Crystal  Symmetry  Case  Functional  Result
InAl3P4  Cm  (010) surface, 5.9 Å film  HSE06  ionization potential 6.15 eV
tetragonal silver zinc gallium oxide (AgZn2GaO4)  I-42m, No. 121  (100) surface plane, d_slab = 12.0 Å  PBEsol  calculated smallest direct gap 0.555 eV